Computed values

| Compound | Space group | System | Method | Remark | Result | experimental value |
|---|---|---|---|---|---|---|
| tetragonal Sr2Ti2Sb2OF2 | I4/mmm | on the lattice of Sr2Ti2As2OF2 | LAK | - | calculated band gap 0.00 eV | - |
| Co2Pd3Ni3Ge8 | Pm | +1.6% biaxial strain in the (100) plane | SevenNet-0 (machine-learned potential) | - | energy relative to the unstrained cell 1.966 meV/atom; mean in-plane stress, positive in tension 1.369 GPa | - |
| rhombohedral AgLiTaNbO6 | R3 | - | GGA-PBEsol | - | density 6.634 g/cm³; mean distance to the nearest neighbour 1.985 Å; lattice constant a 5.305 Å; lattice constant c 14.93 Å; mean distance from the Ag site to its 6 nearest neighbours 2.411 Å | - |
| orthorhombic Sn2SbTaO6 | Pmm2 | - | HSE06@PBE | - | calculated band gap 1.77 eV | - |
| monoclinic CuZnW2O8 | P2 | - | PET-OMAD-S (machine-learned potential) | - | volume 10.8 Å³/atom | - |
| Cu2InAlO4 | P2/m | -2.4% biaxial strain in the (001) plane, other dimensions held | HSE06 | - | calculated smallest direct gap 2.642 eV | - |
| tetragonal Al3As2Sb | I-4m2 | - | PET-OMAD-S (machine-learned potential) | - | shear modulus (Hill average) 32.31 GPa; Young's modulus (Hill average) 82.27 GPa; elastic constant C11 109.0 GPa; elastic constant C12 26.42 GPa; elastic constant C13 46.34 GPa; elastic constant C33 87.63 GPa | - |
| hexagonal ZrReB4 | P-6m2 | - | LDA | - | density 9.239 g/cm³; mean distance to the nearest neighbour 1.940 Å; lattice constant a 3.023 Å; lattice constant c 14.57 Å; mean distance from the Zr site to its 10 nearest neighbours 2.492 Å | - |
| trigonal YbMn2SbBi | P3m1 | +1.6% uniaxial strain along [0001] | GGA-PBEsol | - | volume 24.6 Å³/atom | - |
| BiSb3Te6 | - | two-dimensional crystal | HSE06@PBE | doubtful: the k-points may have missed a band edge, or a crossing of bands | ionization energy 5.13 eV | - |
| rock-salt CaS | Fm-3m | - | GLLB-SC | - | hole mass (harmonic mean over directions) 0.615 m_e | - |
| tetragonal WSi2 | I4/mmm | +2.4% uniaxial strain along [110], other dimensions held | LDA+SOC | - | density of states within about 0.2 eV of the Fermi level 0.089 states/eV per atom | - |
| Al5P3As2 | R3m | +2% uniaxial strain along [0001] | MACE-MPA-0 (machine-learned potential) | - | volume 21.9 Å³/atom | - |
| rhombohedral SrFe2HfO6 | R3 | - | optB88-vdW | doubtful | hole mass (harmonic mean over directions) 2.880 m_e | - |
| monoclinic YAlO3 | Cm | - | RPBE | doubtful: it includes the strain energy of another functional's geometry | energy of formation -2.85 eV/atom | YAlO3 (perovskite, Pnma): formation enthalpy -1813.4 kJ/mol (298 K) |
| trigonal In6N5P | P3m1 | - | PET-OMat-S (machine-learned potential) | - | volume 17.5 Å³/atom | - |
| monoclinic InSb3SeTe5 | Cm | on the lattice of BiSb3SeTe5 | PBE+D3(BJ) | - | mean distance to the nearest neighbour 2.843 Å; mean distance from the In site to its 3 nearest neighbours 2.742 Å | - |
| trigonal Fe3PdPtNi | P3m1 | on the lattice of Fe3CoPtNi | GGA-PBE | - | net moment 1.56 μB/atom | - |
| rhombohedral Fe5NiO8 | R-3m | - | GGA-PBE | not the ground state | spin polarisation near the Fermi level -18.32 %; largest spin moment on one atom 3.778 μB | - |
| Bi2Sb2SeTe5 | - | two-dimensional crystal | HSE03 | - | calculated band gap 0.95 eV | - |
| NaCo3B | P6/mmm | - | GGA-PBE | - | net moment 0.62 μB/atom | - |
| orthorhombic Ti3W2VN6 | Amm2 | at 4 GPa | GGA-PBE | - | volume 9.5 Å³/atom | - |
| Hf3ZrSe3STe4 | Cm | +0.8% uniaxial strain along [010] | PBE+D3(BJ) | - | calculated band gap 0.00 eV | - |
| tetragonal Sn2InTaO6 | P4/mmm | - | HSE06@PBE | - | calculated band gap 2.73 eV | - |
| trigonal Nb6WC2N5 | P3m1 | - | MACE-MPA-0 (machine-learned potential) | without LO-TO splitting | top optical phonon 549 cm-1 | - |
| cubic CaTiO3 | Pm-3m | +2% biaxial strain in the (001) plane, other dimensions held | GGA-PBE | - | calculated smallest direct gap 2.305 eV | unstrained CaTiO3 (orthorhombic perovskite, Pnma): smallest direct gap 3.5 eV (Gamma-Gamma, approximate) |
| zinc-blende ZnTe | - | - | PET-MAD-S 1.6+D3(BJ) (machine-learned potential) | - | bulk modulus 50 GPa | bulk modulus 51 GPa (zincblende) |
| rhombohedral LaSc2AlO6 | R32 | - | GGA-PBE | - | volume 12.6 Å³/atom | - |
| cubic Ba2ZrTiO6 | Fm-3m | +1.6% biaxial strain in the (110) plane | r²SCAN | - | energy relative to the unstrained cell 7.416 meV/atom; mean in-plane stress, positive in tension 5.259 GPa | - |
| rhombohedral Al2PAs | R-3m | +2% biaxial strain in the (0001) plane | MACE-MPA-0 (machine-learned potential) | - | energy relative to the unstrained cell 6.306 meV/atom; mean in-plane stress, positive in tension 2.894 GPa | - |
| hexagonal W3MoSe8 | P-6m2 | - | rVV10 | - | volume 21.4 Å³/atom | - |
| Fe3Co2Pd5 | C2/m | +1.6% biaxial strain in the (100) plane, other dimensions held | EAM (force field) | - | energy relative to the unstrained cell 8.656 meV/atom; mean in-plane stress, positive in tension 6.313 GPa | - |